Computed values

Ba4SbSe2Br (I4/mmm) | PBEsol (remark: doubtful) | me* 0.33 m_e
orthorhombic Zn3BeSeTe3 (Amm2, orthorhombic) | PBEsol (remark: doubtful) | mean electronic dielectric constant ε∞ 8.303 | mean κ_lat (T = 300 K) 13.62 W/mK | Tr(κL)/3 at 300 K with zero isotopic mass variance 14.31 W/mK | n∞ (orientational average) 2.881